First-principles data

formula, symmetry, theory, result
Mg3[BPO4(OH)3]2·6H2O, P-1, r2SCAN+rVV10 shifted to the HSE06 gap, index of refraction at 43° to the b-axis for a wavelength of 589 nm 1.53; principal refractive index at 589 nm (axis inclined 19° to c) 1.55; index of refraction at 52° to the b-axis for a wavelength of 589 nm 1.55
K3CrO4, Fmm2, r2SCAN+U shifted to the HSE06 gap, refractive index for 589 nm light polarised parallel to the a-axis 1.74; real part of the refractive index for E ∥ b at 589 nm 1.78; nc(589 nm) 1.76
Ba2SrWO6, P2_1/c, r2SCAN shifted to the HSE06 gap, "real part of the refractive index for E ∥ b at 589 nm 2.07; refractive index at 589 nm approximately along c* 2.07; n (λ = 589 nm, E at 9° to a) 2.08"
C10H18O2, C2, r2SCAN+rVV10 shifted to the HSE06 gap, "n (λ = 589 nm, E at 12° to a) 1.59; real part of the refractive index for E ∥ b at 589 nm 1.61; principal refractive index at 589 nm (axis inclined 17° to c) 1.68"
BiMgF5, Immm, r2SCAN shifted to the HSE06 gap, refractive index for 589 nm light polarised parallel to the a-axis 1.60; real part of the refractive index for E ∥ b at 589 nm 1.57; nc(589 nm) 1.60
KLaSiTe4, P2_1, r2SCAN+rVV10 shifted to the HSE06 gap, index of refraction at 589 nm for light polarized perpendicular to the ab-plane 2.79; refractive index for 589 nm light polarised parallel to the a-axis 3.08; real part of the refractive index for E ∥ b at 589 nm 3.13
ZrGeTeSe3, Cmc2_1, r2SCAN+rVV10 shifted to the HSE06 gap, refractive index for 589 nm light polarised parallel to the a-axis 3.87; real part of the refractive index for E ∥ b at 589 nm 3.24; nc(589 nm) 3.62
Cs2GeOSeS, C2/m, r2SCAN+rVV10 shifted to the HSE06 gap, "real part of the refractive index for E ∥ b at 589 nm 1.82; principal refractive index at 589 nm (axis inclined 52° to c) 1.92; n (λ = 589 nm, E at 11° to a) 2.07"